Simulation summary

- the gas-phase dissociative electron attachment e⁻ + Ti(tBu)(OMe)3 → Ti(tBu)(OMe)2⁻ (rearranged) + OCH3: r2SCAN-D4//ωB97X-D3(BJ) (remark: not checked against measurements; a ground state's spin is unsure) thermodynamic threshold (T = 0 K) 4.27 eV